DFT results

Calculations on the reaction CHCCHC* → CCHC* + CH* on Rh(111) with optB88-vdW//rev-vdW-DF2 (remark: the same calculation in rev-vdW-DF2 missed its lab check; a much lower path may exist) yield an activation barrier from the adsorbed reactant of 1.32 eV.
Calculations on the reaction CH2N* → CH2* + N* on Mo(110) with optB88-vdW//rev-vdW-DF2 (remark: the same calculation in rev-vdW-DF2 missed its lab check) yield an activation barrier from the adsorbed reactant of 1.00 eV.
With RPBE//rev-vdW-DF2, we obtain for the reaction CHCHCCHO* → CHCHCCO* + H* on Ru(10-15) an activation barrier from the adsorbed reactant of 0.91 eV.
With r2SCAN+rVV10//rev-vdW-DF2, we obtain for the elementary step AlH₃(N(CH₃)₃)* → AlH₂(N(CH₃)₃)* + H* over the Al/Co-terminated CoAl(110) slab (remark: the same calculation in rev-vdW-DF2 missed its lab check; it probably has a faster way to split; the slab's lower magnetic state isn't used) an activation barrier from the adsorbed reactant of 0.05 eV and an energy of the transition state relative to the gas-phase reactant of -3.87 eV.
Calculations on the surface reaction HCHO_ads → CH₂_ads + O_ads on tetragonal MoSi₂(110) terminated by both Mo and Si atoms with RPBE//rev-vdW-DF2 yield an activation barrier from the adsorbed reactant of 0.76 eV and an energy of the transition state relative to the gas-phase reactant of -0.32 eV.
With rev-vdW-DF2, we obtain for SiO* dissociation to O* and Si* on the Ir(211) surface (remark: this method missed its lab check; the saddle has no imaginary mode on a rigid slab) an activation barrier from the adsorbed reactant of 1.29 eV and an energy of the transition state relative to the gas-phase reactant of -2.69 eV.